PBEsol gives NiPtFe in I4mm, no. 107 (remark: without LO-TO splitting) a highest zone-center phonon frequency of 285 cm-1.

PBEsol predicts that Sn2PbCdTe4 in P2/m, no. 10 (lattice fixed to that of MgPbSn2Te4) (remark: without LO-TO splitting) has a highest zone-center phonon frequency of 119 cm-1.

rVV10 gives O1-NiO2 (-0.8% strain applied along the [1-100] axis) (remark: doubtful: it relaxed to a cell whose proportions differ from the given one's by over 8%; without LO-TO splitting) a highest zone-center phonon frequency of 616 cm-1.

PBEsol predicts that GaIn3As3Sb in Pm, no. 6 (remark: without LO-TO splitting) has a highest zone-center phonon frequency of 224 cm-1.

PET-OMAD-S (machine-learned potential) predicts that Au4Sc2YLaSi4 in C2/m, no. 12 (remark: without LO-TO splitting) has a highest zone-center phonon frequency of 351 cm-1.

SevenNet-0 (machine-learned potential) predicts that In2AuAg3La2Mg2 in C2, no. 5 (remark: without LO-TO splitting) has a highest zone-center phonon frequency of 205 cm-1.

r2SCAN predicts that CuAl4 in R-3m (remark: without LO-TO splitting) has a highest zone-center phonon frequency of 325 cm-1.

r2SCAN gives Al2Ba2O5 in C2/m, no. 12 (remark: without LO-TO splitting) a highest zone-center phonon frequency of 737 cm-1.

HSE06 predicts that ZnPd2CaSr in Imm2, no. 44 (remark: without LO-TO splitting) has a highest zone-center phonon frequency of 178 cm-1.

r2SCAN gives Y5InN6 in P2/m (+2.4% biaxial strain in the (010) plane, other dimensions held) (remark: without LO-TO splitting) a highest zone-center phonon frequency of 549 cm-1.

HSE06 gives Ba2Sr2P2O in I4/mmm (-1% biaxial strain in the (001) plane) (remark: without LO-TO splitting) a highest zone-center phonon frequency of 357 cm-1.

PBEsol gives MgCaSi in P4/nmm, no. 129 (remark: without LO-TO splitting) a highest zone-center phonon frequency of 314 cm-1.

r2SCAN gives Ca2SrO3 in P-3m1, no. 164 (remark: without LO-TO splitting) a highest zone-center phonon frequency of 503 cm-1.

PET-OMat-S (machine-learned potential) gives Sc4Au3In in R-3m (+2% biaxial strain in the (10-10) plane, other dimensions held) (remark: without LO-TO splitting) a highest zone-center phonon frequency of 197 cm-1.

r2SCAN gives AlZnMn4 in Cmmm, no. 65 (remark: without LO-TO splitting) a highest zone-center phonon frequency of 368 cm-1.

BEEF-vdW predicts that alpha-CF4 in C2/c, no. 15 (under 4 GPa pressure) (remark: without LO-TO splitting) has a highest zone-center phonon frequency of 1246 cm-1.